DFT results

compound, space group, functional, result
Ba4InMg3, #123, DFT-r2SCAN, K0 18 GPa
Ag2Br8MoTl, #2, r2SCAN+U+rVV10, antiferromagnetic ordering temperature 10 K; magnetic ordering temperature in the mean-field approximation 15 K; Weiss constant θ -7.8 K; bandwidth of spin-wave excitations 3.1 meV; spin-wave velocity along the fastest direction 1.6 km/s; minimum spin-wave velocity 0.95 km/s
CsCu2Se2, I4/mmm, DFT-r2SCAN, small-sphere absorption in water over the 400–700 nm range 5.9 μm²/μm³; small-sphere absorption in water over the 700–1350 nm range 14 μm²/μm³
GaCrSe3, Pnma, DFT-r2SCAN, Cr quadrupolar coupling constant CQ (absolute value) 3.62 MHz; highest pure quadrupole resonance frequency of chromium 1.90 MHz